DFT results

Calculations on the aqueous species Ce(C2H6O7P2)(H2O)6⁺ (capped square antiprismatic, doublet, ligand bound by 1 alcohol OH and 2 phosphoryl O, protonated at coordinated alcohol O and phosphoryl O ×2; ligand, in any protonation state: 1-hydroxyethane-1,1-diphosphonate) with ωB97M-V/SMD//B3LYP-D4 with no outer waters yield a lowest Wiberg bond order from Ce to the ligand's phosphoryl O of 0.40, a highest Wiberg bond order from Ce to the ligand's phosphoryl O of 0.45, a Wiberg bond order from Ce to the ligand's alcohol OH of 0.23, a lowest Wiberg bond order from Ce to water of 0.27 and a highest Wiberg bond order from Ce to water of 0.29.